Simulation summary

compound, space group, case, method, theoretical minimum direct energy gap [eV], experiment
chalcopyrite cadmium germanium arsenide, "I-42d, no. 122", under an applied pressure of 2 GPa, HSE06 hybrid DFT, 0.637, "CdGeAs2 (chalcopyrite, I-42d) at ambient pressure: band gap 0.53 eV (298 K)"
cubic HgCs2Se, "Fm-3m, no. 225", -, M06-SX, 2.712, -
hexagonal copper(I) cyanide (CuCN), "P6mm, no. 183", -, HSE06+D3(BJ), 2.676, -
LiMg2AlO4, I-42m, -, DD-r²SCANH, 8.291, -
Sr3Bi2Se6, R-3m, "-1.5% uniaxial strain along [1-100], other dimensions held", HISS, 1.460, -
rhombohedral ordered AlAs0.5Sb0.5, "R3m, no. 160", uniaxial [0001] strain of +1%, DFT-LDA, 0.295, -
BaSn2S3, P-3m1, -, HSE06 hybrid DFT, 1.099, -
K3Ag3P2, R-3m, on the lattice of K3Ag3As2, DD-r²SCANH+SOC, 2.184, -
tetragonal SnZn2SiAs4, "I-42m, no. 121", -, HSE06 hybrid DFT, 0.738, -
tetragonal Zn2CdS2Se, "I-4m2, no. 119", -, HSE06 hybrid DFT, 2.445, -
Ca4Bi2O, I4/mmm, -, DSH, 2.039, -
monoclinic PtSn2HfS8, "C2/m, no. 12", "biaxial ε∥ = -1.5%, (100) plane", r2SCAN meta-GGA, 1.040, -